| Crystal | Space group | Case | Functional | Remark | Result |
|---|---|---|---|---|---|
| IrSi | Pnma | Na migration by the vacancy mechanism, on Si's site, paired with a vacancy of Si, axes b < a < c | r²SCAN | - | Bader charge of Na (in the lowest state) 0.80 e; magnetic moment of Na (in the lowest state) 0 μB; relaxation volume (in the lowest state) -0.2 Å³; shortest Na-Ir distance (in the lowest state) 2.66 Å; shortest Na-Si distance (in the lowest state) 3.05 Å |
| interstitial Na in amorphous W36Si14N50 | - | initial guess: largest voids, structure relaxed, mean across sites | r²SCAN | a learned potential made the glass | Bader charge of Na (at the easiest hop's saddle) 0.83 e; Bader volume of Na (at the easiest hop's saddle) 7.4 Å³; magnetic moment of Na (at the easiest hop's saddle) 0 μB; distance from Na to its nearest atom (at the easiest hop's saddle) 2.13 Å |